Calculated properties

Q: What does HSE06 hybrid DFT give for O vacancy near the amorphous Y2O3/amorphous SiO2 interface (4.3 Å from interface 1 in a-Y2O3, coordinated by 3 Y) (remark: one site in one model; this method missed its lab check)?
A: The isotropic HFCC (89Y) of the atom with the largest spin population, charge state +1 is -78.6 MHz.